First-principles data

PBEsol on HSE06 geometries gives Hg on Ga's site in wurtzite GaN in P63mc (charge 0, spin 1/2, about Cs symmetry) a net unpaired spin on all gallium atoms combined of 0.01 electrons, a net unpaired spin on all mercury atoms combined of 0.07 electrons and a net unpaired spin on all nitrogen atoms combined of 0.92 electrons.